Simulation summary

HSE06 with spin–orbit coupling run on hexagonal La2Si3O9 (P63/m), electron carriers finished: maximum power factor divided by relaxation time at 300 K = 3.3 ×10¹⁰ W/(m K² s), maximum power factor divided by relaxation time at 600 K = 6.0 ×10¹⁰ W/(m K² s), maximum power factor divided by relaxation time at 900 K = 6.0 ×10¹⁰ W/(m K² s)